First-principles data

AgAuCu2Sn8 (I4/mmm) by hybrid DFT (HSE06) → cell volume per atom 24.0 Å^3/atom
monoclinic ordered Hf0.5Ti0.5Se2 (C2/c) by HISS → calculated energy gap 0.86 eV
rhombohedral AlBN2 (R3m), +1.6% uniaxial strain along [0001], other dimensions held by DFT (r2SCAN) → average nearest-neighbor distance 1.654 angstrom, shortest bond length from Al to its first coordination sphere 1.808 angstrom, maximum first-shell bond length around aluminum 1.899 angstrom
Mg5ZnTe2SSe3 (P1) by DFT (r2SCAN) → cell volume per atom 27.2 Å^3/atom